| Crystal | Symmetry | Case | Theory | Energy relative to the Cm order with 67% unlike pairs [meV/atom] |
|---|---|---|---|---|
| Ag2CdSnSTe3 | P1 | - | PET-OMat-S (machine-learned potential) | -3.237 |
| Mg2AgGaTe3Se | Cm | ordered, space group Cm, 50% unlike pairs | DFT (PBEsol) | 13.86 |